First-principles data

| compound | symmetry | case | functional | result |
|---|---|---|---|---|
| lanthanum copper germanide (LaCuGe$_{2}$) | Cmcm | - | r2SCAN meta-GGA | V/N 20.1 Å^3/atom |
| magnesium tungsten oxide (Mg$_{3}$WO$_{6}$) | R$\bar{3}$ | (01$\bar{1}$2) surface plane, outermost layer MgO$_{2}$, subsurface Mg | r2SCAN meta-GGA | directionally averaged tensile surface stress -1.5 N/m |